{"compound": "the gas-phase dissociation SbHF2⁺ (rearranged) → SbF2⁺ + H", "method": "ωB97M-V//ωB97X-D3(BJ)", "remark": "not checked against measurements", "dissociation energy D_0 [eV]": 2.13}
{"compound": "gas-phase dissociation TeH(OSiMe3)⁺ → TeH⁺ + OSiMe3", "method": "ωB97M-V//ωB97X-D3(BJ)", "remark": "not checked against measurements", "dissociation energy D_0 [eV]": 3.65}
{"compound": "gas-phase dissociation GeHMe⁺ → GeMe⁺ + H", "method": "ωB97M-V//ωB97X-D3(BJ)", "remark": "not checked against measurements", "dissociation energy D_0 [eV]": 1.43}
{"compound": "gas-phase dissociation tBuNH2⁺ → (CH3)2CNH2 + CH3⁺", "system": "parent molecule: tert-butylamine", "method": "ωB97M-V//ωB97X-D3(BJ)", "remark": "not checked against measurements", "dissociation energy D_0 [eV]": 4.65}
{"compound": "the gas-phase dissociation AsH2(tBu)⁺ → AsH2⁺ + tBu", "method": "ωB97M-V//ωB97X-D3(BJ)", "remark": "not checked against measurements", "dissociation energy D_0 [eV]": 3.18}
{"compound": "the gas-phase dissociation ZrHCl3⁻ → ZrHCl2 + Cl⁻", "method": "ωB97M-V//ωB97X-D3(BJ)", "remark": "not checked against measurements", "dissociation energy D_0 [eV]": 3.01}
{"compound": "gas-phase cleavage of BO(OH)⁺ into BO and OH with charge retention on OH", "method": "ωB97M-V//ωB97X-D3(BJ)", "remark": "not checked against measurements", "dissociation energy D_0 [eV]": 7.35}
{"compound": "the gas-phase dissociation MgMe(NH2)⁻ → Mg(NH2)⁻ + CH3", "method": "ωB97M-V//ωB97X-D3(BJ)", "remark": "not checked against measurements; the ion is at best metastable", "dissociation energy D_0 [eV]": 1.77}